We ran HISS on a neutral Y vacancy in Y2Ir4CuP3 in P-4m2 (40-atom cell) and found that its DOS near EF (about ±0.4 eV) is 0.210 states/eV per atom.
When Ca₂Mg₃Au₂Ga intermetallic in Cm is calculated with HSEsol, the DOS near EF (about ±0.4 eV) is 0.403 states/eV per atom.
When In substituting for Ge (4-fold site) in Sr2MgAu4Ge3 in C222 (1 in 9) is calculated with DFT-PBEsol, the DOS near EF (about ±0.4 eV) is 0.439 states/eV per atom.
We ran DFT-HSE06 on neutral boron in an interstitial position (Bᵢ) in HfPdZn₄ intermetallic in P6/mmm (36-atom cell) and found that its DOS near EF (about ±0.4 eV) is 0.244 states/eV per atom.
We ran BLYP on boron incorporated on the carbon sublattice (BC) (next to 3 Ge and 1 Si) in Ge₃SiC in Cm (1 in 6) and found that its DOS near EF (about ±0.4 eV) is 0.093 states/eV per atom.
We ran DFT-PBEsol on Ag₁₁AuAlSn₃ intermetallic in P4/mmm (remark: doubtful) and found that its DOS near EF (about ±0.4 eV) is 0.273 states/eV per atom.
We ran HISS on oxygen incorporated on the sulfur sublattice (OS) (site 2 of 2) in barium hafnium sulfide (BaHf₄S₈) in R-3m (1 in 16) and found that its DOS near EF (about ±0.4 eV) is 0.276 states/eV per atom.
When TaMoCo₄Pt₂ intermetallic in Amm2 is calculated with DFT-PBEsol, the DOS near EF (about ±0.4 eV) is 0.862 states/eV per atom, the spin polarisation near the Fermi level is -7.74 % and the highest spin moment of any atom is 0.390 Bohr magnetons.
We ran DFT-r2SCAN on silver incorporated on the titanium sublattice (AgTi) in Ti₂WRu₆Al₃ intermetallic in P-3m1 (1 in 6) and found that its DOS near EF (about ±0.4 eV) is 0.286 states/eV per atom.
When PtNi₂Te₃SeS₂ in P1 is calculated with r2SCAN+rVV10, the DOS near EF (about ±0.4 eV) is 0.419 states/eV per atom and the mixing energy relative to PtNi₂Te₃Se₃ and PtNi₂Te₃S₃ in the R3 structure is 1.649 meV/atom.
We ran HISS on vanadium incorporated on the titanium sublattice in Ti₂Pt₉In intermetallic in P4/mmm (1 in 4) and found that its DOS near EF (about ±0.4 eV) is 0.311 states/eV per atom, its spin polarisation near the Fermi level is -21.52 % and its highest spin moment of any atom is 1.810 Bohr magnetons.
We ran DFT (LDA) on ZrFeCo₄ intermetallic in F-43m and found that its DOS near EF (about ±0.4 eV) is 1.333 states/eV per atom, its spin polarisation near the Fermi level is -58.67 % and its highest spin moment of any atom is 2.814 Bohr magnetons.
When phosphorus incorporated on the nitrogen sublattice (PN) in titanium gallium nitride (Ti₇GaN₂) in Fm-3m (1 in 8) is calculated with DFT-r2SCAN (remark: doubtful: the average over energy may be far from the value at the Fermi level itself, and can even change the other way), the DOS near EF (about ±0.4 eV) is 0.836 states/eV per atom.
When platinum incorporated on the iridium sublattice (PtIr) (site 1 of 2) in scandium iridium rhodium boride (Sc₂Ir₃Rh₃B₄) in P2/m (1 in 6) is calculated with DFT-PBEsol, the DOS near EF (about ±0.4 eV) is 0.405 states/eV per atom.
We ran DFT-PBEsol on a neutral Y vacancy (next to 6 S) in Y3SeS2 in P-3m1 (24-atom cell) and found that its DOS near EF (about ±0.4 eV) is 0.400 states/eV per atom.
When NbPd₁₄Zn intermetallic in P4/mmm is calculated with vdW-DF3-opt2, the DOS near EF (about ±0.4 eV) is 1.028 states/eV per atom.
When hcp silver is calculated with r2SCAN+SOC, the DOS near EF (about ±0.4 eV) is 0.266 states/eV per atom.
We ran DFT-r2SCAN on iridium incorporated on the cobalt sublattice (IrCo) (14-fold site) in Fe₆Co₃Pt₂Ni intermetallic in P4mm (16.7% Ir) (remark: doubtful: it relaxed to a cell whose proportions differ from the given one's by over 8%) and found that its DOS near EF (about ±0.4 eV) is 0.656 states/eV per atom, its spin polarisation near the Fermi level is -62.50 %, its net spin magnetization integrated over the cell is 50.62 Bohr magnetons and its highest spin moment of any atom is 3.358 Bohr magnetons.
We ran DFT-HSE06 on Nb₅Ga₃ intermetallic in I4/mcm and found that its DOS near EF (about ±0.4 eV) is 0.491 states/eV per atom.
We ran DFT-HSE06 on a neutral missing tin atom (VSn) in TiNb₂Sn intermetallic in P4₂/mmc (32-atom cell) (remark: doubtful: the average over energy may be far from the value at the Fermi level itself, and can even change the other way) and found that its DOS near EF (about ±0.4 eV) is 0.941 states/eV per atom.
When Ir₃Ni intermetallic in P4/mmm is calculated with HSE12, the DOS near EF (about ±0.4 eV) is 0.583 states/eV per atom.
When a neutral Pd interstitial in Sr3Pd4Sb4 in Immm (33-atom cell) is calculated with DFT-r2SCAN, the DOS near EF (about ±0.4 eV) is 0.417 states/eV per atom.
We ran DFT-HSE06 on neutral carbon in an interstitial position (Cᵢ) in HfTaPd₆ intermetallic in P6₃/mmc (32-atom cell) and found that its DOS near EF (about ±0.4 eV) is 0.240 states/eV per atom.
We ran DFT-r2SCAN on cadmium incorporated on the indium sublattice (CdIn) (6-fold site) in Pd₂In₃ intermetallic in P-3m1 (1 in 18) and found that its DOS near EF (about ±0.4 eV) is 0.268 states/eV per atom.
When a neutral missing oxygen atom (VO) (next to 2 Pt and 1 Ru) in ruthenium platinum oxide (RuPtO₄) in P2₁/c (24-atom cell) is calculated with OFR2, the DOS near EF (about ±0.4 eV) is 0.523 states/eV per atom.
When tin incorporated on the cobalt sublattice (SnCo) in delafossite PtCoO₂ (1 in 7) is calculated with HISS (remark: doubtful: the average over energy may be far from the value at the Fermi level itself, and can even change the other way), the DOS near EF (about ±0.4 eV) is 0.123 states/eV per atom.
We ran DFT-HSE06 on a neutral missing lanthanum atom (VLa) in LaPdIn intermetallic in P31m (27-atom cell) and found that its DOS near EF (about ±0.4 eV) is 0.577 states/eV per atom.
When Pt2CuGa3 in R-3c is calculated with DFT-r2SCAN, the DOS near EF (about ±0.4 eV) is 0.328 states/eV per atom.
We ran HSE03 on a neutral S-on-Se antisite in MoVS3Se in Pmm2 (24-atom cell) and found that its DOS near EF (about ±0.4 eV) is 0.362 states/eV per atom.
We ran DFT-PBEsol on Al substituting for Mn in La2CoMnO6 in R-3 (1 in 4) and found that its DOS near EF (about ±0.4 eV) is 0.261 states/eV per atom, its spin polarisation near the Fermi level is 13.55 %, its net spin magnetization integrated over the cell is 12 Bohr magnetons and its highest spin moment of any atom is 2.766 Bohr magnetons.
We ran HISS on Cu substituting for Nb in Nb3Ir in Pm-3n (1 in 24) and found that its DOS near EF (about ±0.4 eV) is 0.422 states/eV per atom.
When body-centered cubic gold is calculated with DFT-r2SCAN, the DOS near EF (about ±0.4 eV) is 0.271 states/eV per atom.